Calculated properties

VASP (PBE+U) gives the Hg impurity in 400-nm-thick Ga18In18N36 with a doping density of 1 × 10¹⁸ cm⁻³ a level above the valence edge of 0.7218 eV, a log10 of the SRH lifetime of -8.39 s and an open-circuit voltage of 1.24 V.

VASP (PBE+U) gives As-doped Al8Ga28N36 a level above the valence edge of 0.3470 eV, a barrier to hole capture of 0.00741 eV and a log10 of the hole capture coefficient of -6.44 cm³/s.